[r2SCAN on r2SCAN+rVV10 geometries] 2H-WS₂ (P63/mmc) substitutionally doped with tantalum to 7.7×10²⁰ cm⁻³ (4.17% of the tungsten sites), periodically doped layered bulk, dopants neutral, r2SCAN+rVV10 cell kept as before doping (remark: not checked against measurements): spin–orbit coupling (SOC) contribution to the depth of E_F below the valence band top for the pure host with rigid bands at the same hole density = -0.001 eV
[rev-vdW-DF2] WAl₅ in P6₃22, no. 182, (10-12)-oriented surface, outer planes as cut: Al2/AlW/Al2/AlW at depths of 0.0/0.5/1.0/1.5 Å (remark: not checked against measurements): specific surface energy (at mid-range chemical potentials) = 2.13 J m-2, specific surface energy (Al-poor limit) = 2.11 J m-2, specific surface energy (Al-rich limit) = 2.14 J m-2
[rev-vdW-DF2] WSi₂(112) (tetragonal, Si termination) with S on one top-plane Si site, S moves off-site on relaxation: S z-coordinate relative to the top atoms of the clean slab (positive towards vacuum) = 0.75 Å, off-site displacement of S = 1.55 Å, distance from the sulfur atom to its nearest silicon neighbor = 2.08 Å, distance from the sulfur atom to its nearest tungsten neighbor = 2.48 Å, net Bader charge of S = -0.98 e, greatest distance moved by a host atom = 0.34 Å
[ωB97X-D3(BJ)] gaseous SiMe3(NHMe)⁺, doublet, cation of: trimethyl(methylamino)silane: ZPVE = 4.484 eV
[HSE06] an O vacancy near the interface of amorphous Al2O3 on amorphous SiO2, 5.2 Å into the amorphous Al2O3 from interface 1, at a site bonded to 4 Al, Fermi level at the VBM of amorphous Al2O3, against O2 molecules (remark: one site in one model; not checked against measurements): E_form(q = 0) = 6.78 eV, E_form(q = -1) = 12.11 eV
[optB88-vdW//rev-vdW-DF2] chd adsorbed on Mo/N-terminated β-Mo2N(001), chd: 1,3-cyclohexadiene (remark: the same calculation in rev-vdW-DF2 missed its lab check on binding energies): harmonic-oscillator adsorption free energy at 10 Pa, 200 °C = -1.28 eV, harmonic-oscillator adsorption free energy at 10 Pa, 300 °C = -0.99 eV, harmonic-oscillator adsorption free energy at 10 Pa, 400 °C = -0.70 eV
[rev-vdW-DF2//r2SCAN+rVV10] amorphous WO₃ with an OH density of 4.1 nm⁻², as a model of native W oxide, bis(ethylcyclopentadienyl)ruthenium adsorbed on a full inhibitor layer of (dimethylamino)trimethylsilane (bound by SiMe3(NMe2) + H* → SiC3H9* + C2H7N; 2.7 per nm²), 1.46 nm² surface unit cell (remark: not checked against measurements; one patch of a glass that a learned potential made): molecular ΔE_ads (negative for binding) = -0.61 eV
[r2SCAN] an NbOI2-type monolayer of NbOCl2, at +2% strain along the halogen-bridged axis with the other axis held, in a form with no polar shift, on the polar form's lattice (remark: not checked against measurements): energy difference ΔE (this structure minus the polar one) = 53.54 meV per 8-atom cell
[rev-vdW-DF2] reaction ZrCpCl2* → ZrCpCl* + Cl* on Si-terminated ZrSi2(021) (axes c < a < b) (remark: this method puts whole depositions too far uphill): ΔE of reaction with adsorbates at infinite separation = 0.08 eV
[LAK on r2SCAN geometries] amorphous In-Ga-Zn oxide (In:Ga:Zn = 2:1:1), O atom (bonded to 2 In and 1 Ga; 3.91 Å from the defect) at an O vacancy (charge 0; the missing O was bonded to 3 In; nearest metals In at 1.7 Å, In at 1.9 Å, In at 2.3 Å, In at 3.1 Å and Ga at 3.3 Å) (remark: such values missed their lab check; a learned potential made the glass): electric quadrupole coupling constant C_Q of the O-17 nucleus = 3.49 MHz
[rev-vdW-DF2] *MoOCl₄ → *MoCl₄ + *O on Mo₃Si(110) (Si-terminated) (remark: this method missed its lab check): E_a from the adsorbed reactant = 0.47 eV, transition-state energy referenced to the vapor-phase reactant = -3.01 eV
[HSE06] Ni₂VAl in Fm-3m, no. 225, at the r2SCAN equilibrium geometry (remark: the lattice has imaginary phonons at 295 K in one or more functionals): ρ₀λ product (constant mean free path approximation) = 11.6 ×10⁻¹⁶ Ω m²